Ga2MgGeN4 (space group No. 121)
functional: r²SCAN+rVV10
G: 100 GPa
E-modulus: 254 GPa

Fe4Sr2GeP3 (space group No. 38)
functional: DFT (r2SCAN)
cell volume per atom: 18.1 Å³ per atom

sodium calcium uranium oxide (Na4CaUO6) (space group No. 43)
functional: DFT (r2SCAN)
calculated E_gap: 2.57 eV

radium calcium hydride (Ra6Ca7H26) (space group No. 12)
functional: DFT (r2SCAN)
total magnetic moment per atom: 0.00 Bohr magnetons per atom

cobalt indium oxide (Co3In2O8) (space group No. 12)
functional: DFT (r2SCAN)
cell volume per atom: 10.4 Å³ per atom

intermetallic HfZr2Rh3 (space group No. 164)
functional: DFT (PBEsol)
total magnetic moment per atom: 0.00 Bohr magnetons per atom

antifluorite rubidium monoxide (space group No. 225)
functional: r²SCANh
total magnetic moment per atom: 0.00 Bohr magnetons per atom

Mg6GeO8 (space group Fm-3m)
functional: G0W0 from r²SCAN, before the exciton
calculated fundamental gap from G0W0 without electron–hole interaction: 7.61 eV

magnesium titanium vanadium oxide (MgTiVO4) (space group No. 74)
functional: r²SCAN+U
K0: 180 GPa

PdGa2 (space group Fm-3m)
functional: DFT (r2SCAN)
relative energy of the rutile phase: 188 meV/atom

TaAsTe (space group No. 71)
functional: r²SCAN+rVV10
formation energy per atom: -0.41 eV/atom

GeSiS4 (space group No. 82)
functional: DFT (r2SCAN)
formation energy per atom: -0.57 eV/atom

barium manganese oxide (Ba2MnO4) (space group No. 139)
functional: DFT (r2SCAN)
maximum magnetic moment on an individual atom: 2.47 μ_B
saturation magnetization: 0.00 T
energy change from FM to the most stable non-FM ordering: -46 meV per magnetic atom

Co2CuGe2 (space group P3m1), double counting: fixed, bands: pbesol, kelvin: 600
functional: PBEsol+DMFT at 600 K with a fixed double counting
relative DMFT spectral weight of the magnetic ions at the poorer gap edge (taken as 0 for no gap or a gap set by a wide band): 0.00 %

cesium chromium vanadium oxide (CsCrV2O7) (space group No. 13)
functional: hybrid DFT (HSE06)
calculated E_gap: 3.20 eV

intermetallic Hf3V2Ga6 (space group No. 59), (101) face
functional: DFT (r2SCAN)
γ_surf: 1.77 J m-2

intermetallic Pd7Zn (space group No. 225)
functional: revTPSS
cell volume per atom: 14.3 Å³ per atom

sodium platinum hydride (Na2PtH6) (space group No. 225)
functional: DFT (r2SCAN)
total magnetic moment per atom: 0.00 Bohr magnetons per atom

intermetallic Fe3Co4Ga (space group No. 123)
functional: DFT (r2SCAN)
maximum magnetic moment on an individual atom: 3.07 μ_B
saturation magnetization: 1.91 T
magnitude of the spin polarization at the Fermi level: 80 %
energy change from FM to the most stable non-FM ordering: 241 meV per magnetic atom

Si2BP (space group No. 122)
functional: r²SCAN+rVV10
density: 2.69 g/cm3
formation energy ΔEcp relative to the most competing phases: 36 meV/atom
E_coh: 5.08 eV/atom

spinel mercury chromium sulfide, (110) face
functional: DFT (r2SCAN)
remark: may be polar
γ_surf: 0.87 J m-2

Na2S (space group P63/mmc)
functional: hybrid DFT (HSE06)
calculated E_gap: 2.75 eV

scandium magnesium carbide (Sc3MgC4) (space group No. 71)
functional: DFT (r2SCAN)
formation energy per atom: -0.46 eV/atom

intermetallic Zr2Co2Zn (space group No. 127), (211) face
functional: DFT (r2SCAN)
work function Φ: 3.96 eV

RbK(OH)2 (space group P21)
functional: r²SCAN+rVV10
total magnetic moment per atom: 0.00 Bohr magnetons per atom

zinc manganese titanium oxide (ZnMnTi2O6) (space group No. 146)
functional: r²SCAN+U
formation energy per atom: -2.75 eV/atom

dimorphite (As4S3) (space group Pnma), (021) surface
functional: r²SCAN+D4
γ_surf: 0.15 J m-2

calcium polonide (space group No. 225)
functional: r²SCAN+rVV10
formation energy per atom: -1.63 eV/atom

intermetallic Rb2NaAu7 (space group No. 65)
functional: DFT (r2SCAN)
G: 13 GPa
E-modulus: 36 GPa

rubidium calcium iodide (RbCaI3) (space group No. 62)
functional: DFT (r2SCAN)
density: 3.95 g/cm3
formation energy ΔEcp relative to the most competing phases: -10 meV/atom
E_coh: 3.15 eV/atom

HfGeTe4 (space group Cmc21)
functional: rev-vdW-DF2
formation energy per atom: -0.45 eV/atom

lutetium beryllium silicide (Lu2BeSi) (space group No. 11)
functional: DFT (r2SCAN)
cell volume per atom: 19.6 Å³ per atom